Computed values

* Σ = 5 (210) symmetric tilt boundary about [001] in fcc copper decorated with substitutional tungsten, 1 W atom per 0.14 nm² of GB, loaded normal to the GB at 0 K, lateral dimensions fixed, 30-site bicrystal, minimum width 3.6 Å, GB spacing 12 Å, strain relative to the clean bicrystal length, tension positive: RPBE normal traction at 0% strain -2.4 GPa, normal traction at 3% strain 2.9 GPa, normal traction at 6% strain 7.3 GPa, normal traction at 9% strain 10.7 GPa, normal traction at 12% strain 13.2 GPa, normal traction at 15% strain 14.9 GPa